Computed values

r²SCAN+rVV10 gives regular network Ga-O bond near the interface of a-InGa<sub>3</sub>Zn<sub>2</sub>O<sub>8</sub> with an a-HfO<sub>2</sub> overlayer (2.2 Å into the amorphous InGa3Zn2O8 from interface 1, total charge 0, reaction: Ga-O + H2O → Ga-OH + H-O) (remark: one path at one site in one model; may include a change elsewhere in the stack; not checked against measurements) a relative energy of the initial state (zero: separated neutral site and H<sub>2</sub>O gas molecule) of -0.40 eV, a saddle-point energy relative to the neutral site and H<sub>2</sub>O at infinite separation of 0.14 eV and a final-state energy relative to the isolated neutral site and gas-phase H<sub>2</sub>O of -0.39 eV. r2SCAN meta-GGA gives an ordinary Zn-O bond in the near-interface region of a-SiO<sub>2</sub> on a-InGaZnO<sub>4</sub>, model 2 (0.1 Å into the amorphous SiO2 from interface 1, total charge 0, reaction: Zn-O + H2O → Zn-OH + H-O) (remark: one path at one site in one model; the start is hardly a minimum; not checked against measurements) a relative energy of the initial state (zero: separated neutral site and H<sub>2</sub>O gas molecule) of 0.42 eV. r²SCAN+rVV10 gives a normal Si–Si bond in the vicinity of the Si(001)-SiO<sub>2</sub> interface (model no. 2) (1.9 Å into the Si from interface 1, total charge 0, reaction: Si-Si + H2O → Si-OH + H-Si) (remark: one path at one site in one model; not checked against measurements) a relative energy of the initial state (zero: separated neutral site and H<sub>2</sub>O gas molecule) of -0.37 eV, a saddle-point energy relative to the neutral site and H<sub>2</sub>O at infinite separation of 1.38 eV and a final-state energy relative to the isolated neutral site and gas-phase H<sub>2</sub>O of -0.80 eV. HSE06 hybrid DFT predicts that an O vacancy near the interface of SiO<sub>2</sub> on Si<sub>0.75</sub>Ge<sub>0.25</sub>(001) strained to Si (2.0 Å into the amorphous SiO2 from interface 1, total charge 0, reaction: Si-Si + H2O → Si-OH + H-Si) (remark: one path at one site in one model; not checked against measurements) has a relative energy of the initial state (zero: separated neutral site and H<sub>2</sub>O gas molecule) of 0.04 eV, a saddle-point energy relative to the neutral site and H<sub>2</sub>O at infinite separation of 1.12 eV and a final-state energy relative to the isolated neutral site and gas-phase H<sub>2</sub>O of -1.06 eV. RPBE predicts that an O vacancy near the interface of SiO<sub>2</sub> on 4H-SiC, polar (0001)/(000-1) faces (0.4 Å into the amorphous SiO2 from interface 2, the C face, (000-1), of 4H-SiC against SiO2, total charge 0, reaction: Si-C + H2O → Si-OH + H-C) (remark: one path at one site in one model; not checked against measurements) has a relative energy of the initial state (zero: separated neutral site and H<sub>2</sub>O gas molecule) of 1.86 eV, a saddle-point energy relative to the neutral site and H<sub>2</sub>O at infinite separation of 2.04 eV and a final-state energy relative to the isolated neutral site and gas-phase H<sub>2</sub>O of -1.08 eV. r2SCAN meta-GGA predicts that a regular Al-O bond near the interface of Al2O3 on As-terminated In0.5Ga0.5As(001) (1.0 Å into the amorphous Al2O3 from interface 1, the upper As-terminated (001) face of In0.5Ga0.5As against Al2O3, total charge 0, reaction: Al-O + H2O → Al-OH + H-O) (remark: one path at one site in one model; the bonds that change differ from those named; the reactants have a lower arrangement; not checked against measurements) has a relative energy of the initial state (zero: separated neutral site and H<sub>2</sub>O gas molecule) of 0.32 eV. RPBE gives a regular Hf-O bond near the interface of HfO2/nitrided SiO2 on Si(001) (1.1 Å into the amorphous SiO2 from interface 2, the first interface of SiO2 with HfO2, total charge 0, reaction: Hf-O + H2O → Hf-OH + H-O) (remark: one path at one site in one model; not checked against measurements) a relative energy of the initial state (zero: separated neutral site and H<sub>2</sub>O gas molecule) of 0.23 eV. r2SCAN meta-GGA predicts that near-interfacial oxygen vacancy in the Si<sub>4</sub>O<sub>5</sub>N<sub>2</sub>/Si(001) system (0.3 Å into the amorphous Si4O5N2 from interface 1, total charge 0, reaction: Si-Si + H2O → Si-OH + H-Si) (remark: one path at one site in one model; an end point may not be fully relaxed; the path dips below its start; not checked against measurements) has a relative energy of the initial state (zero: separated neutral site and H<sub>2</sub>O gas molecule) of 1.07 eV. RPBE predicts that a regular Hf-O bond near the interface of monoclinic HfO2(001) on amorphous SiO2 (0.3 Å into the monoclinic HfO2 from interface 1, total charge 0, reaction: Hf-O + H2O → Hf-OH + H-O) (remark: one path at one site in one model; not checked against measurements) has a relative energy of the initial state (zero: separated neutral site and H<sub>2</sub>O gas molecule) of -0.09 eV, a saddle-point energy relative to the neutral site and H<sub>2</sub>O at infinite separation of 1.23 eV and a final-state energy relative to the isolated neutral site and gas-phase H<sub>2</sub>O of 0.47 eV. r²SCAN+rVV10 gives a regular Si-N bond near the interface of Si3N4 on the polar faces of GaN (1.1 Å into the amorphous Si3N4 from interface 2, the N face, (000-1), of GaN against Si3N4, total charge 0, reaction: Si-N + H2O → Si-OH + H-N) (remark: one path at one site in one model; the bonds that change differ from those named; an end point may not be fully relaxed; may include a change elsewhere in the stack; not checked against measurements) a relative energy of the initial state (zero: separated neutral site and H<sub>2</sub>O gas molecule) of -0.45 eV. r2SCAN meta-GGA predicts that a regular Zn-O bond near the interface of amorphous Al2O3 on amorphous InGaZn4O7 (0.2 Å into the amorphous Al2O3 from interface 1, total charge 0, reaction: Zn-O + H2O → Zn-OH + H-O) (remark: one path at one site in one model; not checked against measurements) has a relative energy of the initial state (zero: separated neutral site and H<sub>2</sub>O gas molecule) of 0.39 eV, a saddle-point energy relative to the neutral site and H<sub>2</sub>O at infinite separation of 1.78 eV and a final-state energy relative to the isolated neutral site and gas-phase H<sub>2</sub>O of 0.50 eV. HISS predicts that regular network In-O bond near the interface of a-InGaZnO<sub>4</sub> with an a-Al<sub>2</sub>O<sub>3</sub> overlayer (2.0 Å into the amorphous InGaZnO4 from interface 1, total charge 0, reaction: In-O + H2O → In-OH + H-O) (remark: one path at one site in one model; the bonds that change differ from those named; not checked against measurements) has a relative energy of the initial state (zero: separated neutral site and H<sub>2</sub>O gas molecule) of 0.05 eV, a saddle-point energy relative to the neutral site and H<sub>2</sub>O at infinite separation of 0.33 eV and a final-state energy relative to the isolated neutral site and gas-phase H<sub>2</sub>O of -0.15 eV.